Computed values

Calculations on AgNa2Sb (Cmcm) with r2SCAN+rVV10 yield a mean on site force constant (Na) of 26 N/m, a mean on site force constant (Ag) of 72 N/m and a mean on site force constant (Sb) of 91 N/m.
With DFT-r2SCAN, we obtain for SrVO3Cl (Pnma) a mean on site force constant (Sr) of 72 N/m, a mean on site force constant (V) of 639 N/m, a mean on site force constant (O) of 247 N/m and a mean on site force constant (Cl) of 63 N/m.
Calculations on Al2CoSi2 (C2/m) with DFT-r2SCAN yield a mean on site force constant (Co) of 209 N/m, a mean on site force constant (Al) of 116 N/m and a mean on site force constant (Si) of 156 N/m.
Calculations on AgO8ScSe2 (C2/m) with DFT-r2SCAN yield a mean on site force constant (Ag) of 44 N/m, a mean on site force constant (Sc) of 237 N/m, a mean on site force constant (Se) of 931 N/m and a mean on site force constant (O) of 262 N/m.
With DFT-r2SCAN, we obtain for AgCaFTe (P4/nmm) a mean on site force constant (Ag) of 46 N/m, a mean on site force constant (Ca) of 71 N/m, a mean on site force constant (Te) of 84 N/m and a mean on site force constant (F) of 63 N/m.
Calculations on Mg2N2Zn (I4/mmm) with DFT-r2SCAN yield a mean on site force constant (Mg) of 140 N/m, a mean on site force constant (Zn) of 230 N/m and a mean on site force constant (N) of 216 N/m.
With DFT-r2SCAN, we obtain for CoMn2S4 (C2/m) a mean on site force constant (Co) of 56 N/m, a mean on site force constant (Mn) of 124 N/m and a mean on site force constant (S) of 106 N/m.
With DFT-r2SCAN, we obtain for IrO6PdSr2 (C2/m) a mean on site force constant (Sr) of 111 N/m, a mean on site force constant (Pd) of 320 N/m, a mean on site force constant (Ir) of 671 N/m and a mean on site force constant (O) of 199 N/m.